Computed values

| formula | case | method | remark | result |
|---|---|---|---|---|
| bare Cu(111) | bis(hexafluoroacetylacetonato)copper adsorbed on a full inhibitor layer of butanethiol (bound by BuSH → C4H9S* + ½ H2; 6.1 per nm²), 1.48 nm² cell | transition-state theory on r2SCAN+rVV10 | not checked against measurements; with estimated vibrations | Arrhenius activation energy of molecular desorption (250 °C) 0.93 eV; log10 of the prefactor of molecular desorption in s⁻¹ (250 °C) 18.8; log10 of the rate constant of molecular desorption in s⁻¹ (150 °C) 7.7; log10 of the rate constant of molecular desorption in s⁻¹ (250 °C) 9.8; log10 of the rate constant of molecular desorption in s⁻¹ (350 °C) 11.2 |
| amorphous HfO2 surface with an OH density of 6.7 nm⁻² | reaction O-[C3H9Si]* + Hf(NO3)4 → O-Hf(NO3)3* + [C3H9Si]NO3 at a full inhibitor layer of (dimethylamino)trimethylsilane (bound by SiMe3(NMe2) + H* → SiC3H9* + C2H7N; 2.5 per nm²), supercell area 1.19 nm², p_gas = 10 Pa | transition-state theory on r2SCAN+rVV10 | not checked against measurements; one patch of a glass that a learned potential made; with estimated vibrations | log10 of the net rate per site in s⁻¹, ignoring competing reactions (150 °C) -19.2; log10 of the net rate per site in s⁻¹, ignoring competing reactions (250 °C) -16.2; log10 of the net rate per site in s⁻¹, ignoring competing reactions (350 °C) -14.2 |
| pristine (100) surface of TiN | reaction [C3H7O]* + Ru(tmm)(CO)3 → [C3H7O]Ru(tmm)(CO)2* + CO (Ru(tmm)(CO)3 = tricarbonyl(trimethylenemethane)ruthenium) at a full inhibitor layer of isopropanol (bound by iPrOH → C3H7O* + ½ H2; 5.0 per nm²), supercell area 1.78 nm², p_gas = 10 Pa | transition-state theory on optB88-vdW//r2SCAN+rVV10 | not checked against measurements; from a constrained structure, not a true saddle; the final products' energy is unknown; with estimated vibrations | log10 of the net rate per site in s⁻¹, ignoring competing reactions (150 °C) -68.4; log10 of the net rate per site in s⁻¹, ignoring competing reactions (250 °C) -55.8; log10 of the net rate per site in s⁻¹, ignoring competing reactions (350 °C) -47.2 |
| clean Co(0001) | tricarbonyl(1,3-cyclohexadiene)ruthenium adsorbed, supercell area 0.84 nm², p_gas = 10 Pa | transition-state theory on optB88-vdW//r2SCAN+rVV10 | not checked against measurements | log10 of the equilibrium fractional coverage by the intact molecule, ignoring reactions (250 °C) 0.0 |
| bare W(110) | HfCl4 adsorbed on a full inhibitor layer of imidazole (bound by imidazole → C3H3N2* + ½ H2; 6.1 per nm²), 1.48 nm² cell, gas at 10 Pa | transition-state theory on rev-vdW-DF2//r2SCAN+rVV10 | not checked against measurements; with estimated vibrations | log10 of the equilibrium fractional coverage by the intact molecule, ignoring reactions (250 °C) -6.0 |
| amorphous InGaZnO4 surface with an OH density of 6.9 nm⁻² | reaction HfCp(NMe2)3 → Hf(C5H5)(NMe2)2* + NMe2* (with further changes of bonds; HfCp(NMe2)3 = (cyclopentadienyl)tris(dimethylamido)hafnium), 1.16 nm² supercell | rev-vdW-DF2//r2SCAN+rVV10 | r2SCAN+rVV10 missed its lab check on barriers; a lower path may exist; crowded by its periodic images; one patch of a glass that a learned potential made; the slab has a lower form | activation barrier (from the adsorbed state) 1.07 eV; transition-state energy (relative to the separated reactants) -1.06 eV |
| model ruthenium native oxide, disordered RuO2 on Ru(0001), OH density 3.8 per nm² | bis(tert-butylimido)bis(dimethylamido)molybdenum adsorbed, 1.57 nm² supercell | transition-state theory on optB88-vdW//r2SCAN+rVV10 | not checked against measurements; includes a change of the surface's moments; its electronic state is in doubt; one patch of a glass that a learned potential made | Arrhenius activation energy of molecular desorption (250 °C) 3.01 eV; log10 of the rate constant of molecular desorption in s⁻¹ (150 °C) -12.0; log10 of the rate constant of molecular desorption in s⁻¹ (250 °C) -5.1; log10 of the rate constant of molecular desorption in s⁻¹ (350 °C) -0.5; log10 of the rate constant of molecular desorption in s⁻¹ (450 °C) 2.9 |
| bare cubic TaN(100), distorted | reaction Ru(dmbd)(CO)3 → C9H9O3Ru* + H* (by C-H scission, on the surface's metal atoms; Ru(dmbd)(CO)3 = tricarbonyl(2,3-dimethylbutadiene)ruthenium), 1.54 nm² cell | r2SCAN+rVV10 | this method missed its lab check on barriers; a structure isn't fully relaxed; other bonds change too; the ideal slab's distortion is peculiar to this cell | transition-state energy (relative to the separated reactants) -2.21 eV |